Calculated properties

| Formula | Space group | Case | Functional | Result |
|---|---|---|---|---|
| La2Cu2In | P4/mbm | (201) surface | RPBE | DFT-RPBE adsorption energy E_ads of C 2.38 eV |
| tetragonal NiTbSb2 (001) surface | P4/nmm | - | RPBE | DFT-RPBE adsorption energy E_ads of C 3.62 eV; DFT-RPBE adsorption energy E_ads of O -0.95 eV; ΔE_C* − ΔE_O* (RPBE) 4.57 eV |
| trigonal Al2Ni2Si (01-11) surface | P-3m1 | - | RPBE | DFT-RPBE adsorption energy E_ads of C 3.07 eV; DFT-RPBE adsorption energy E_ads of O -0.09 eV; ΔE_C* − ΔE_O* (RPBE) 3.16 eV |
| tetragonal Ni2PrGe2 (103) surface | I4/mmm | - | RPBE | DFT-RPBE adsorption energy E_ads of C 2.82 eV; CH3 adsorption energy using the revised PBE functional of Hammer, Hansen and Nørskov 0.93 eV; C adsorption energy minus CH3 adsorption energy (RPBE) 1.89 eV |